Computed values

calcite-type FeBO3 | GGA-PBEsol | unit-cell parameter a 4.609 Å | lattice parameter c 14.35 Å; vs experiment: a = 4.626, c = 14.496 Å (calcite structure)
V2Co2Au in P4/mbm | GGA-PBEsol | unit-cell parameter a 6.789 Å | lattice parameter c 2.693 Å | D_calc 11.15 g/cc | average nearest-neighbor distance 2.444 Å | shortest nearest-neighbor distance 2.388 Å
Pt2In3 in #164, substitutional Sn impurity at the In site (11-fold site), 1 in 18 | r²SCAN | unit-cell parameter a 4.567 Å | lattice parameter c 5.579 Å | average bond length at the dopant site (11 nearest neighbors) 3.028 Å | per-atom volume change ΔV/V_0 0.177 %
Y6CoCu5 in #71 | r²SCAN | unit-cell parameter a 4.866 Å | cell length b 6.879 Å | lattice parameter c 14.59 Å | D_calc 6.191 g/cc | average nearest-neighbor distance 2.946 Å | shortest nearest-neighbor distance 2.924 Å
Ti2V3C4 in C2/m | r²SCAN | unit-cell parameter a 9.795 Å | cell length b 2.959 Å | lattice parameter c 7.273 Å | D_calc 5.333 g/cc | average nearest-neighbor distance 2.021 Å | β (conventional cell) 118.8 deg
CdI2-type SiS2 in #164, substitutional In impurity at the Si site, 1 in 9 | r2SCAN+D3(BJ) | unit-cell parameter a 3.314 Å | lattice parameter c 5.909 Å | average bond length at the dopant site (6 nearest neighbors) 2.522 Å | per-atom volume change ΔV/V_0 3.498 %
PtPdSn4 in #123, substitutional Ag impurity at the Pt site, 1 in 4 | r²SCAN | unit-cell parameter a 4.606 Å | lattice parameter c 6.513 Å | average bond length at the dopant site (8 nearest neighbors) 2.870 Å | per-atom volume change ΔV/V_0 1.399 %
Pd3Ag2Sn in #10, substitutional In impurity at the Pd site (next to 6 Ag, 4 Pd and 2 Sn), 1 in 12 | r²SCAN | unit-cell parameter a 4.798 Å | cell length b 5.933 Å | lattice parameter c 7.142 Å | average bond length at the dopant site (12 nearest neighbors) 2.912 Å | per-atom volume change ΔV/V_0 1.758 %